cesium lead tribromide (CsPbBr3) (P4/mbm), -2% uniaxial strain parallel to [001]
functional: B3LYP
calculated energy gap: 3.18 eV

VPO5 (P42/mbc), +2% uniaxial strain along [001], other dimensions held
functional: DD-r2SCANH
calculated energy gap: 4.49 eV

Cd3Zn3S2Se4 (Pm), +1.6% biaxial strain in the (001) plane
functional: HSE
calculated energy gap: 1.78 eV

CsLuZnF6 (P312)
functional: DD-r2SCANH
calculated energy gap: 11.27 eV

Ti2Pd3NiGe3 (Amm2), under biaxial strain of -2.25% in the (001) plane, other dimensions fixed
functional: r²SCAN
calculated energy gap: 0.00 eV

chalcopyrite copper gallium disulfide, +0.75% uniaxial strain parallel to [100]
functional: r²SCAN
calculated energy gap: 1.25 eV
observed: unstrained CuGaS2 (chalcopyrite, I-42d): band gap 2.4 eV (direct)

Y2RuZnC (P4/mmm)
functional: GGA-PBEsol
calculated energy gap: 0.00 eV

Pb3CdTe4 (P-43m), on the lattice of Pb3ZnTe4
functional: HSE
calculated energy gap: 0.63 eV

C4H5NO3 (P212121), under 3 GPa pressure
functional: evGW0@r2SCAN
calculated energy gap: 7.54 eV

YCu3P2 (P-3m1)
functional: HSE
calculated energy gap: 0.00 eV

Mg2ZnS2Te (Cmc21)
functional: CAM-B3LYP
calculated energy gap: 6.17 eV

RaSnF6 (R-3)
functional: r2SCANh
calculated energy gap: 7.38 eV

K2TeI2Br2 (Fmmm)
functional: HSE
calculated energy gap: 2.36 eV

lithium tin trichloride (LiSnCl3) (P1)
functional: HSE
calculated energy gap: 3.94 eV

MnC18N5H16O4 (P-1)
functional: mBEEF
calculated energy gap: 1.39 eV

Nb3ZnIn2 (P4/mmm)
functional: HSE
calculated energy gap: 0.00 eV

Ru4FeAl3 (P4/mmm), uniaxial [001] strain of -2.25%, laterally clamped
functional: GGA-PBEsol
calculated energy gap: 0.00 eV

GaAl5P6 (P31m), -0.5% uniaxial strain parallel to [11-20]
functional: HSE06@PBE
calculated energy gap: 2.44 eV

stibnite antimony(III) sulfide
functional: sX-LDA
calculated energy gap: 1.49 eV
observed: band gap 1.7 eV (antimonite)

NaNCO (Cmcm), under 8 GPa pressure
functional: HSE06+D3
calculated energy gap: 6.17 eV

In4Al3P5As2 (R3m), under 2 GPa pressure
functional: HSE
calculated energy gap: 1.76 eV

PdCuSn4 (P4/mmm), -0.75% uniaxial strain parallel to [001]
functional: DFT-LDA
calculated energy gap: 0.00 eV

ordered CdS0.2Se0.2Te0.6 (R3m), lattice fixed to that of Hg5SSeTe3
functional: GW (G₀W₀@r2SCAN)
calculated energy gap: 1.00 eV

MgLi2SnS4 (I-42m)
functional: PBEsol0
calculated energy gap: 3.96 eV

SrLa2Cu3Ag3 (P-62m), +0.8% uniaxial strain parallel to [11-20]
functional: r²SCAN
calculated energy gap: 0.00 eV

hafnium disulphide (HfS2) (Pca21)
functional: HSE
calculated energy gap: 1.95 eV
observed: HfS2 (P-3m1): band gap 2.0 eV (indirect)

Cr3Pt5 (P4/mmm), lattice fixed to that of V3Pt5
functional: DFT-LDA
calculated energy gap: 0.00 eV

Cd4Zn2Se5Te (P3m1)
functional: PBE0
calculated energy gap: 1.41 eV

Zr3Se2 (I4/mmm), under 3 GPa pressure
functional: GFN1-xTB (tight binding)
calculated energy gap: 0.00 eV

Ni2In (Cmcm), uniaxial [100] strain of +3%, laterally clamped
functional: r²SCAN
calculated energy gap: 0.00 eV

CHBr3 (P63), at 8 GPa
functional: GLLB-SC
calculated energy gap: 4.91 eV

germanium tetrahydride (GeH4) (C2/c), under 2 GPa pressure
functional: evGW@r2SCAN
calculated energy gap: 8.47 eV